formula & space group & system & method & remark & substitutional energy [eV] \\
\hline
Al4CuNiCo2 & P4mm & Fe_{Ni} center, 1 in every 4 substituted & DFT-PBEsol & - & 0.5 \\
SnGe3 & Cm & B_{Ge} center (site 10 of 12), 1 in every 36 substituted & DFT-r2SCAN & - & 1.4 \\
Y8P3Te4Se & R-3m & Zr_{Y} center (next to 3 P and 3 Te), 1 in every 16 substituted & DFT-PBEsol & - & 1.0 \\
Ir3Hf5 & P6_3/mcm & Ti_{Hf} center (8-fold site), 1 in every 20 substituted & DFT-HSE06 & - & -0.2 \\
rock-salt GaN & Fm-3m & Ir substituting for Ga, 1 in 27 & DFT-r2SCAN & - & 2.4 \\
TiAg3NaTe4 & P-43m & Mg_{Ag} center, 1 in every 12 substituted & AM05 & doubtful: it includes the strain energy of another functional's geometry & -0.6 \\
Ta3Ti5N4 & P4mm & Cl_{N} center (site 4 of 4), 1 in every 16 substituted & DFT-r2SCAN & - & 4.7 \\
NbTeBr3 & P2/c & Se substituting for Te, 1 in 8 & optB86b-vdW & doubtful: it includes the strain energy of another functional's geometry & -0.4 \\
Ti2CaO4 & Cmcm & Ta_{Ti} center, 1 in every 12 substituted & PET-OMAD-S (machine-learned potential) & - & 2.1 \\
SnGe4Se2Te3 & R3m & Bi_{Se} center (site 1 of 2), 1 in every 8 substituted & SCAN+rVV10 & doubtful: it includes the strain energy of another functional's geometry & 1.0 \\
Nb3Ta2CN4 & P-6m2 & vanadium-for-niobium substitution (site 2 of 2), 1 in every 12 substituted & mBEEF & - & 0.3 \\
ZrGeO4 & C2/c & Si_{Ge} center, 1 in every 4 substituted & DFT-HSE06 & doubtful: it includes the strain energy of another functional's geometry & -3.1 \\
In6AuSr2 & P-3m1 & Ag_{In} center, 1 in every 36 substituted & DFT-PBEsol & doubtful: the k-mesh, or the interpolation on it, may be too coarse & 0.3 \\
Cs3MoO3F3 & R3 & W substituting for Mo, 1 in 4 & TM & doubtful: it includes the strain energy of another functional's geometry & -0.6 \\
PdSn5 & Fmmm & Ga substituting for Sn (site 1 of 3), 1 in 20 & MACE-MPA-0 (machine-learned potential) & - & -0.1 \\
L12 CuAu3 & - & Rh_{Cu} center, 1 in every 8 substituted & SevenNet-l3i5 (machine-learned potential) & - & 0.7 \\
Ni7Pd2La3 & C2/m & Co_{Pd} center, 1 in every 6 substituted & DFT-PBEsol & - & 1.2 \\
BaGa4 & I4/mmm & Ca substituting for Ba, 1 in 5 & DFT-HSE06 & - & 0.6 \\
Ni3IrY2 & R-3m & Au_{Ir} center, 1 in every 4 substituted & BLYP & doubtful: it includes the strain energy of another functional's geometry & 0.7 \\
Sc2SbTe & R-3m & Mo_{Sc} center, 1 in every 14 substituted & PET-OMAD-S (machine-learned potential) & - & 4.0 \\
In5P2As2Sb & Cm & Sn_{In} center (next to 2 As and 2 P), 1 in every 15 substituted & DFT (LDA) & doubtful: it includes the strain energy of another functional's geometry & 1.0 \\
GaIn5P5Sb & Pmm2 & Se_{P} center (site 3 of 5), 1 in every 20 substituted & DFT-PBEsol & - & 0.0 \\
TiMn2Se4 & P1 & I_{Se} center (next to 3 Mn and 1 Ti), 1 in every 20 substituted & DFT-PBEsol & - & 1.0 \\
BaMg2S3 & Immm & Te substituting for S (6-fold site), 1 in 27 & r2SCAN+SOC & doubtful: it includes the strain energy of another functional's geometry & 1.5 \\